Simulation summary

When a Li_i^{0} center in trigonal Ge3Si3N8 (space group P3) (28-atom cell) is calculated with DFT-r2SCAN, the computed largest gap near EF is 3.598 eV and the computed gap between the highest occupied and lowest unoccupied levels is 0.000 eV.

When a Se_S^{0} center (site 2 of 7) in monoclinic HfSn3S7Se (space group Cm) (24-atom cell, from the pure elements) is calculated with HSE06+D3(BJ) (remark: doubtful: it includes the strain energy of another functional's geometry), the ΔEf is 0.30 eV.